First-principles data

With PBE+D3(BJ), we obtain for indium monosulfide in C2/m, #12 a shear modulus (Hill average) of 20.43 GPa, a Young's modulus (Hill average) of 51.89 GPa and a Poisson's ratio (Hill average) of 0.270.
Calculations on ZnNi3Mn2 in P4/mmm, #123 with vdW-DF2 yield a net magnetic moment of 1.44 μB per atom.
As measured, unstrained SiC (21R, R3m) has a band gap of 2.86 eV (exciton energy gap, at 4.2 or 6 K). With GFN1-xTB (tight binding), we obtain for 21R-silicon carbide (+2% equibiaxial strain in (0001), other strain components zero) a calculated band gap of 2.18 eV.
With PET-MAD-S 1.6 (machine-learned potential), we obtain for NbMoN2 in P-3m1 a formation energy of -0.83 eV per atom.
With GGA-PBEsol, we obtain for Ga4YN5 in C2/m, #12 (remark: without LO-TO splitting) a highest zone-center phonon frequency of 669 cm⁻¹.
Calculations on vacancy-ordered double perovskite Cs2PtCl6 in Fm-3m (+1% uniaxial strain along [111]) with WC yield a hole mass (harmonic mean over directions) of 3.365 m_e.
Calculations on W2TaN3 in P-62c, #190 (+1.2% isotropic strain within the (0001) plane) with GGA-PBE yield a calculated band gap of 0.00 eV.
Calculations on Sn2BiKO6 in Amm2, #38 (uniaxially strained by +1% along [010]) with GGA-PBE yield a longest distance from K to its first shell of neighbours of 3.594 Å and a mean transverse strain of -0.256 %.
Calculations on cubic Ag2O in Pn-3m with r²SCAN yield a lowest optical phonon at the zone centre (negative if imaginary) of 45.36 cm⁻¹.
With PET-OMat-S (machine-learned potential), we obtain for Pd3Fe2 in I4/mmm, #139 a formation energy of -0.03 eV per atom.
Calculations on MnAgF4 in P-43m, #215 with GGA-PBEsol (remark: doubtful) yield a density of states within about 0.4 eV of the Fermi level of 0.552 states/eV per atom.
Calculations on Fe2AsBr in P-6m2, #187 with rev-vdW-DF2 (remark: doubtful: it includes the strain energy of another functional's geometry) yield a formation energy of 0.03 eV per atom.
With rVV10, we obtain for ScB3N4 in P-6m2, #187 a volume of 11.4 Å³ per atom.
With GW (G₀W₀@PBE), we obtain for GeSiO4 in Cmmm, #65 (+1.6% equibiaxial strain in (001), other strain components zero) a calculated band gap of 4.62 eV.
Calculations on TaMo3Se8 in Imm2 with r²SCAN+rVV10 (remark: doubtful) yield a density of states within about 0.4 eV of the Fermi level of 0.255 states/eV per atom.
Calculations on Co2Fe3O5 in R-3m, #166 with GGA-PBEsol yield a formation energy of -0.77 eV per atom.
With GGA-PBE, we obtain for HfTi3Si4 in Pmmm (+1.5% biaxial strain in the (010) plane) a longest distance from Ti to its first shell of neighbours of 2.932 Å and a strain normal to the (010) plane of -2.068 %.
With GGA-PBEsol, we obtain for Ga2YLaO6 in P4/mmm, #123 (remark: doubtful) a hole mass (harmonic mean over directions) of 1.665 m_e.
Calculations on YGdTe2 in P-6m2, #187 (+1.2% isotropic strain within the (11-20) plane) with SevenNet-l3i5 (machine-learned potential) yield a volume of 30.5 Å³ per atom.
Calculations on TiSSe in P3m1 (on the lattice of SnSSe) with r²SCAN yield a calculated smallest direct gap of 0.409 eV.
Calculations on GaCaLi in P-6m2, #187 (-2.4% equibiaxial strain in (0001), other strain components zero) with PET-OMat-S (machine-learned potential) yield an energy relative to the unstrained cell of 6.906 meV/atom and a mean in-plane stress, positive in tension of -2.033 GPa.
With PET-OMat-S+D3(BJ) (machine-learned potential), we obtain for Nb2TaAsO10 in Amm2, #38 a lowest optical phonon at the zone centre (negative if imaginary) of 54.07 cm⁻¹.
With rSCAN, we obtain for a two-dimensional crystal of zinc chloride a calculated band gap of 5.36 eV.
With GW (G₀W₀@PBE), we obtain for SnSiO4 in Cmmm (+2.4% biaxial strain in the (010) plane) a calculated smallest direct gap of 3.407 eV.